Computed values

Calculations on Mo$_2$VC in P6$_3$/mmc (on the lattice of Ti2VC) with r²SCAN yield a calculated VBM–CBM gap of 0.0 eV.
Calculations on CsLiSe in P$\bar{6}$m2 (on the lattice of CsLiS) with DD-PBE0 yield a calculated VBM–CBM gap of 3.6 eV.
Calculations on AlLaSn in I4/mmm with HISS yield a calculated VBM–CBM gap of 0.0 eV.
Calculations on MgCuAgHfTe$_4$ in I$\bar{4}$ with GW (G₀W₀@r2SCAN) yield a calculated VBM–CBM gap of 1.8 eV.
With PBEsol, we obtain for Fe$_4$AlGaB$_4$ in C2/m (remark: doubtful: it relaxed to a cell whose proportions differ from the given one's by over 8%) a calculated VBM–CBM gap of 0.0 eV.
Calculations on FrRbNa$_2$OBr$_2$ in I4mm with LDA yield a calculated VBM–CBM gap of 1.4 eV.
With HSE12, we obtain for MgMnPt$_2$ in Pmmm (at 1.5 GPa) a calculated VBM–CBM gap of 0.0 eV.
Calculations on Al2S2Se in Cc with HSE06 yield a calculated VBM–CBM gap of 4.0 eV.
With evGW@r2SCAN, we obtain for stannite Cu$_2$CdSiTe$_4$ (+1.5% biaxial strain in the (001) plane, other dimensions held) a calculated VBM–CBM gap of 1.0 eV.
With r²SCAN, we obtain for RbLiSe in P4/nmm a calculated VBM–CBM gap of 3.0 eV.
With HSE06, we obtain for BiCd2NaKAs in Imm2, No. 44 a calculated VBM–CBM gap of 0.2 eV.
Calculations on InAlAsSb in Pmm2 (-1.2% biaxial strain in the (100) plane) with GW (G₀W₀@HSE06) yield a calculated VBM–CBM gap of 1.3 eV.
With HLE16, we obtain for Ag$_2$Zn$_2$AlGaTe$_6$ in P1 (at 3 GPa) a calculated VBM–CBM gap of 1.0 eV.
Calculations on MgCu$_2$Zn in Cmmm (on the lattice of MgPd2Zn) with HISS+SOC yield a calculated VBM–CBM gap of 0.0 eV.
Calculations on cesium hexafluoroiodate(V) in R$\bar{3}$ (+2% biaxial strain in the (10-10) plane, other dimensions held) with vdW-DF3-opt2 yield a calculated VBM–CBM gap of 4.0 eV.
With HSE06, we obtain for Zr$_3$Sc$_3$Ru$_2$Pd$_4$ in I4/mmm (+0.8% biaxial strain in the (110) plane) a calculated VBM–CBM gap of 0.0 eV.